Relaxed structures from a DFT study of a free-standing 0.61 nm diameter [010] nanowire of Ru2Si (Pnma); 9 atoms per repeat

They can include metastable forms, forms that only their symmetry keeps from distorting, and reference structures, such as a clean host or a free molecule. Many lattices were held, and may come from another functional.

A wire (6 Ru and 3 Si atoms), relaxed in PBEsol:
9
Lattice="4.0088 0 0 0 16.4 0 0 -8.2 14.2028" pbc="T F F"
Ru 1.002 3.312 5.548
Si 1.002 5.793 5.48
Ru 3.007 4.949 6.252
Si 3.007 2.317 6.381
Ru 1.002 1.494 7.487
Ru 1.002 6.513 7.68
Ru 1.002 4.026 7.941
Si 3.007 5.561 8.501
Ru 3.007 2.935 8.642

A wire (6 Ru and 3 Si atoms), relaxed in r2SCAN:
9
Lattice="4.0088 0 0 0 16.4 0 0 -8.2 14.2028" pbc="T F F"
Ru 1.002 3.289 5.533
Si 1.002 5.821 5.501
Ru 3.007 4.969 6.228
Si 3.007 2.307 6.422
Ru 1.002 1.444 7.449
Ru 1.002 6.542 7.694
Ru 1.002 4.004 7.939
Si 3.007 5.571 8.471
Ru 3.007 2.953 8.676

A wire (6 Ru and 3 Si atoms, net moment 4.9 μB), relaxed in r2SCAN:
9
Lattice="4.0088 0 0 0 16.4 0 0 -8.2 14.2028" pbc="T F F"
Ru 1.002 3.275 5.413
Si 1.002 5.728 5.502
Ru 3.007 4.936 6.235
Si 3.007 2.422 6.381
Ru 1.002 1.574 7.547
Ru 1.002 6.533 7.717
Ru 1.002 4.065 7.867
Si 3.007 5.506 8.509
Ru 3.007 2.862 8.742
